Simulation summary

crystal, symmetry, case, method, remark, result
TaPt2S2Se4, "P3m1, #156", "neutral S_Se (site 2 of 4), 36-atom simulation cell, with respect to the elemental phases", rVV10, -, formation energy -0.53 eV
VAs4, C2/c, -, SevenNet-0 (machine-learned potential), -, bulk modulus 73 GPa
Li2ZnSi, "F-43m, #216", -, GGA-PBEsol, without LO-TO splitting, highest zone-center phonon 405 cm⁻¹
Ba4Bi2O, I4mm, "(100) surface, 7.8 Å film", GGA-PBEsol, -, work function 2.73 eV
TaNbMoMn (110) surface, "P4mm, #99", film 8.8 angstroms in thickness, r2SCAN+rVV10, "doubtful: the cells may be in different spin or electronic states, so their differences needn't come from the stated change", work function 4.66 eV
ZnIn2GeN4, "I-42m, #121", -, r²SCAN, -, volume 13.4 Å³ per atom
Pb3SeTe2, Pmmn, "(010) surface, 6.4 Å film", LDA, doubtful: it includes the strain energy of another functional's geometry, surface energy 0.21 J/m²
Cu6Zn6In, "C2/m, #12", -, GGA-PBEsol, -, density of states within about 0.4 eV of the Fermi level 0.216 states/eV per atom
MgNiSi (010) surface, "Pnma, #62", film 11.9 angstroms in thickness, r2SCAN+rVV10, -, surface energy 1.71 J/m²
Mg2ScCu, "P4mm, #99", "neutral V_Cu, periodic cell with 32 atoms", HSE06, -, density of states within about 0.4 eV of the Fermi level 0.463 states/eV per atom
NiAu2 (001) surface, "C2/m, #12", film 20.1 angstroms in thickness, HSE06, -, density of states within about 0.2 eV of the Fermi level 0.262 states/eV per atom; spin polarisation near the Fermi level -4.29 %; largest spin moment on one atom 1.004 μB
Sc2Ni6Si (0001) surface, "P-3m1, #164", film 21.2 angstroms in thickness, r²SCAN, -, mean distance to the nearest neighbour 2.349 Å; distance between the film's outermost nuclei 19.28 Å; shortest distance between two atoms 2.245 Å